{"compound": "rhombohedral La2GeI2", "space_group": "R-3m", "system": "temperature: 300", "method": "Boltzmann equation in PET-MAD (on a structure that the potential relaxed and DFT didn't)", "direction-averaged lattice thermal conductivity at 300 K from the phonon BTE with a machine-learning interatomic potential [W/mK]": 3.00, "κL along the highest-κL direction (BTE, MLIP, 300 K) [W/mK]": 4.40, "Tr(κL)/3 of the isotope-pure crystal at 300 K from the phonon Boltzmann equation with an ML interatomic potential [W/mK]": 3.00, "average phonon broadening relative to mode frequency at 300 K from the BTE with a machine-learning force field [%]": 1.3, "mean free path above which phonons carry half of the heat at 300 K (Boltzmann transport, machine-learned potential) [nm]": 39.0}
{"compound": "monoclinic MgTa3H4", "space_group": "P2/m", "method": "r2SCAN meta-GGA", "crystallographic density Dx [g/cc]": 11.40, "energy relative to competing phases [meV atom⁻¹]": 112, "cohesive energy of the solid [eV/atom]": 4.48, "density of states at the Fermi energy [per eV per atom]": 0.22}
{"compound": "tetragonal Tl2PbSb", "space_group": "P4/nmm", "method": "PET-OMat, Reuss's bound at 300 K, on a structure that the potential relaxed and DFT didn't", "Reuss bulk modulus at 300 K from a machine-learning interatomic potential [GPa]": 37.8}
{"compound": "LiMgPd2", "space_group": "Fm-3m", "method": "GGA-PBEsol", "ρ(300 K) for 8 nm × 8 nm wire [uOhm cm]": 20.3}